{"compound": "GeMoAs23Te24Se23", "space_group": "P1", "method": "r²SCAN+rVV10", "max. atomic moment [μ_B]": 1.90, "μ_0M [T]": 0.00, "energy change from FM to the most stable non-FM ordering [meV per magnetic atom]": -3}
{"compound": "La5Tl3 intermetallic", "space_group": "P4/ncc", "method": "r2SCAN", "max. atomic moment [μ_B]": 0.11, "μ_0M [T]": 0.01, "magnitude of the spin polarization at the Fermi level [%]": 18}
{"compound": "GdBiTaV5O18", "space_group": "P1", "method": "r2SCAN", "remark": "the magnetic order is undecided", "max. atomic moment [μ_B]": 6.84, "μ_0M [T]": 0.20, "energy change from FM to the most stable non-FM ordering [meV per magnetic atom]": 0.0}
{"compound": "PdSbO4", "space_group": "P21212", "method": "r2SCAN", "max. atomic moment [μ_B]": 0.51, "μ_0M [T]": 0.00, "energy change from FM to the most stable non-FM ordering [meV per magnetic atom]": -31}